Simulation summary

crystal & case & theory & remark & mean normal membrane stress (tension positive) [N/m] \\
\hline
GeSb$_2$S$_4$ & sheet, -1% in-plane biaxial strain & GGA-PBEsol & doubtful & -1.590 \\
As & sheet, +2% in-plane biaxial strain & GGA-PBEsol & - & 1.466 \\
PtTe$_2$ & sheet, +1% in-plane biaxial strain & GGA-PBEsol & - & 0.857 \\
In$_3$GaTe$_4$ & sheet, +3% in-plane biaxial strain & GGA-PBE & - & 1.456 \\
GeSSe & sheet, -3% in-plane biaxial strain & PBE+D3(BJ) & - & -2.842 \\
CdF2 & sheet, +2% biaxial strain in its plane & r²SCAN & - & 1.145 \\
HfSeTe & sheet, +3% biaxial strain in its plane & GGA-PBEsol & - & 1.649 \\
Hf$_3$S$_5$Te & sheet, +3% in-plane biaxial strain & GGA-PBE & - & 2.301 \\
NiClI & sheet, -1.2% in-plane biaxial strain & GGA-PBEsol & - & -0.692 \\
In$_4$Se$_3$S & sheet, +4% in-plane biaxial strain & GGA-PBE & - & 2.180 \\
HfSTe & sheet, -1% in-plane biaxial strain & r²SCAN & - & -0.829 \\
HfZrTe2Se2 & ultrathin sheet, +1.6% biaxial strain in its plane & WC & - & 1.145 \\
Hf$_3$TiSSe$_7$ & sheet, +4% in-plane biaxial strain & GGA-PBEsol & - & 2.932 \\
VSn3S8 & sheet, +1.5% biaxial strain in its plane & GGA-PBEsol & doubtful & 1.281 \\
Hf$_6$S$_{10}$TeSe & sheet, +2% in-plane biaxial strain & GGA-PBE & - & 1.668 \\